Calculated properties

Task: estimate the DFT (r2SCAN) result for an In atom (with a share of the trapped electrons; neighbours O at 2.28 and 2.30 Å; nearest metal Zn at 3.41 Å; 3.56 Å from the defect) at interstitial H (charge -1; as a hydroxyl; nearest metals Ga at 2.3 Å, In at 2.6 Å, Zn at 3.0 Å, Ga at 3.1 Å and In at 3.1 Å) in amorphous InGaZnO4 of low density (4.75 g/cm³) (remark: not checked against measurements; a learned potential made the glass; metals trap two of the electrons, and in HSE06 such forms are almost never as stable as charge +1; without the cell's charged background, about 0.2 eV higher per unit of positive charge; with the core hole its sign may differ).
Answer: initial-state In 1s binding-energy shift (relative to its element's mean in the defect-free film) 0.08 eV and initial-state In 1s binding-energy shift (relative to the same atom without the defect) -0.42 eV